DFT results

(110)-oriented MnFe$_{2}$CoNi$_{2}$ surface (P4mm), 6.9 Å film by HSEsol => magnetization M 2.3 μB per atom
(11-20)-oriented NiCo$_{2}$Ge$_{2}$ surface (P-6m2), 7.7 Å film by r²SCAN (remark: not the ground state) => magnetization M 0.6 μB per atom
elpasolite Cs$_{2}$NaUCl$_{6}$ by PBEsol+U => magnetization M 0.3 μB per atom
(110)-oriented Co$_{2}$Ni$_{2}$GeSi$_{3}$ surface (Fmm2), 6.6 Å film by r²SCAN => magnetization M 0.2 μB per atom
CrCo$_{7}$Rh (Imm2) by r²SCAN (remark: doubtful: the cells may be in different spin or electronic states, so their differences needn't come from the stated change) => magnetization M 1.1 μB per atom
NdAlSiGe (P3m1) by GGA-PBEsol => magnetization M 0.9 μB per atom
(100)-oriented Pt$_{4}$Ni$_{3}$Ga surface (I4/mmm), 7.7 Å film by GGA-PBEsol => magnetization M 0.3 μB per atom
(110)-oriented Co$_{6}$Ni$_{3}$Cu surface (Amm2), 7.6 Å film by HSE => magnetization M 1.5 μB per atom
Ti2Co (I4/mmm), (110) surface, 10.4 Å film by r²SCAN => magnetization M 0.2 μB per atom
(11-20)-oriented Ru$_{2}$CoNi surface (R-3m), 3.9 Å film by GGA-PBEsol (remark: doubtful: the cells may be in different spin or electronic states, so their differences needn't come from the stated change) => magnetization M 0.4 μB per atom
(100)-oriented CrB-type manganese monoboride surface, 5.8 Å film by GGA-PBEsol => magnetization M 1.0 μB per atom
Nb$_{4}$SiBi$_{2}$, thin film exposing the (100) face, about 10 Å thick (on the ordered crystal's own axes), with V for the outermost Nb by GGA-PBEsol => magnetization M 0.1 μB per atom
(100)-oriented Ti$_{2}$Au$_{3}$ surface (P4/nmm), 6.7 Å film by GGA-PBEsol => magnetization M 0.1 μB per atom
MnS$_{5}$F (P1), freestanding sheet, 1 layer by rVV10 => magnetization M 0.5 μB per atom
(110)-oriented CrCoB surface (Fmmm), 5.3 Å film by GGA-PBEsol => magnetization M 0.1 μB per atom
(001)-oriented copper(II) tantalate surface (P-1), 5.9 Å film by HSE12s (remark: not the ground state) => magnetization M 0.1 μB per atom